Computed values

* gaseous PtCl2(CO), name: carbonyldichloroplatinum: binary-encounter-Bethe (BEB) theory on G0W0 levels//ωB97X-D3(BJ) (remark: not checked against measurements) total electron ionization (EI) cross-section maximum 15.6 Å², electron energy at the ionization cross section maximum 76 eV
* gaseous AsHBr2, name: dibromoarsine: binary-encounter-Bethe (BEB) theory on Hartree-Fock orbitals with an ωB97M-V threshold (remark: this method missed its lab check) total electron ionization (EI) cross-section maximum 12.0 Å²
* gaseous CoCp(CO)(NH3), name: ammine(carbonyl)(cyclopentadienyl)cobalt: binary-encounter-Bethe (BEB) theory on G0W0 levels//ωB97X-D3(BJ) (remark: not checked against measurements; a ground state's spin is unsure) total electron ionization (EI) cross-section maximum 23.5 Å², electron energy at the ionization cross section maximum 83 eV
* gaseous GeCl2(OMe2), name: dichloro(dimethyl ether)germanium: binary-encounter-Bethe (BEB) theory on G0W0 levels//ωB97X-D3(BJ) (remark: this method missed its lab check) total electron ionization (EI) cross-section maximum 18.6 Å²
* gaseous WF5(NCO), name: pentafluoro(isocyanato)tungsten: binary-encounter-Bethe (BEB) theory on G0W0 levels//ωB97X-D3(BJ) (remark: not checked against measurements) total electron ionization (EI) cross-section maximum 14.0 Å², electron energy at the ionization cross section maximum 110 eV
* gaseous MoOCl(OiPr), name: chloro(isopropoxo)oxomolybdenum: binary-encounter-Bethe (BEB) theory on G0W0 levels//ωB97X-D3(BJ) (remark: not checked against measurements) total electron ionization (EI) cross-section maximum 19.9 Å², electron energy at the ionization cross section maximum 78 eV
* gaseous RuF3(NH2), name: amidotrifluororuthenium: binary-encounter-Bethe (BEB) theory on G0W0 levels//ωB97X-D3(BJ) (remark: not checked against measurements; a ground state's spin is unsure) total electron ionization (EI) cross-section maximum 11.3 Å², electron energy at the ionization cross section maximum 101 eV
* gaseous RuHCl, name: chlorohydridoruthenium: binary-encounter-Bethe (BEB) theory on G0W0 levels//ωB97X-D3(BJ) (remark: not checked against measurements; a ground state's spin is unsure) total electron ionization (EI) cross-section maximum 9.76 Å², electron energy at the ionization cross section maximum 70 eV
* gaseous GeF4(PMe3), name: tetrafluoro(trimethylphosphine)germanium: binary-encounter-Bethe (BEB) theory on Hartree-Fock orbitals with an ωB97M-V threshold (remark: this method missed its lab check) total electron ionization (EI) cross-section maximum 16.5 Å²
* gaseous SiH2(iPr), name: dihydrido(isopropyl)silicon: binary-encounter-Bethe (BEB) theory on G0W0 levels//ωB97X-D3(BJ) (remark: this method missed its lab check) total electron ionization (EI) cross-section maximum 13.4 Å²
* gaseous ZnMe(OSiMe3), name: methyl(trimethylsiloxo)zinc: binary-encounter-Bethe (BEB) theory on G0W0 levels//ωB97X-D3(BJ) (remark: this method missed its lab check) total electron ionization (EI) cross-section maximum 20.6 Å²
* gaseous Co(CO)(NO)(SMe2), name: carbonyl(dimethyl sulfide)(nitrosyl)cobalt: binary-encounter-Bethe (BEB) theory on G0W0 levels//ωB97X-D3(BJ) (remark: not checked against measurements; spin-contaminated) total electron ionization (EI) cross-section maximum 20.5 Å², electron energy at the ionization cross section maximum 87 eV